{"formula": "[Fe(C₂H₄N₄)(OH)(H₂O)₄]²⁺ dissolved in water", "case": "octahedral, sextet, ligand bound by 1 ring N, protonated at ring N; ligand, in any protonation state: 3-amino-1,2,4-triazole", "xc": "B3LYP-D4/C-PCM with no outer waters", "highest vibrational wavenumber in the harmonic approximation [cm-1]": 3812}
{"formula": "[Ce(C₂O₄)(H₂O)₆]⁺ in aqueous solution", "case": "dodecahedral, doublet, ligand bound by 2 carboxyl O; ligand, in any protonation state: oxalate", "xc": "B3LYP-D4/C-PCM with no outer waters", "highest vibrational wavenumber in the harmonic approximation [cm-1]": 3840}